Compound; Space group; Functional; Result
Cu2PF; P-1, #2; r²SCAN+rVV10; atomic volume 12.9 Å³ per atom
Ti2CaTe5; P2_1/m, #11; r²SCAN; "density ρ 5.46 g/cm3; E_hull (compound itself excluded from the hull) 113 meV atom⁻¹; cohesive energy of the solid 3.84 eV per atom; total density of states (TDOS) at E_F 0.33 per eV per atom"